Calculated properties

1. Ta2Mo (P-3m1), neutral C interstitial, 36-atom simulation cell: PBEsol density of states within about 0.4 eV of the Fermi level 0.845 states/eV per atom
2. Ta3Nb4 (I4/mmm): PBEsol bulk modulus 193 GPa
3. HfPd6In (P4/mmm), neutral In-on-Pd antisite (next to 4 In and 8 Pd), 32-atom cell: SOGGA density of states within about 0.4 eV of the Fermi level 0.206 states/eV per atom
4. LiF (I4/mmm), substitutional O on the F site, -1.6% equibiaxial strain parallel to (001), O doping level 12.5%: LDA net spin moment of the cell 1 μB, largest spin moment on one atom 0.481 μB